Simulation summary

With r2SCAN, we obtain for InGaPSb (R3m, No. 160) (+3% uniaxial strain parallel to [11-20]) a lattice constant a of 4.243 Å, a lattice constant c of 42.01 Å, a density of 5.033 g/cm³, a mean distance to the nearest neighbour of 2.555 Å, a shortest distance from Sb to its first shell of neighbours of 2.654 Å and a longest distance from Sb to its first shell of neighbours of 2.792 Å.